{"compound": "NaLa10Ru6Rh4Si8O", "space_group": "#38", "method": "DFT (r2SCAN)", "density [g/cm³]": 6.65, "energy above competing phases [meV/atom]": 45, "cohesive energy [eV/atom]": 5.65, "states at Fermi level [per eV per atom]": 0.49}
{"compound": "ScC8", "space_group": "#191", "method": "DFT (r2SCAN)", "density [g/cm³]": 2.77, "energy above competing phases [meV/atom]": 157, "cohesive energy [eV/atom]": 7.20, "states at Fermi level [per eV per atom]": 0.18}
{"compound": "Cs2NiSiTe4", "space_group": "#15", "method": "r2SCAN+rVV10", "density [g/cm³]": 4.68, "energy above competing phases [meV/atom]": 150, "cohesive energy [eV/atom]": 3.24}
{"compound": "LiSrAs", "space_group": "#187", "method": "r2SCAN+rVV10", "density [g/cm³]": 3.93, "energy above competing phases [meV/atom]": 93, "cohesive energy [eV/atom]": 3.33}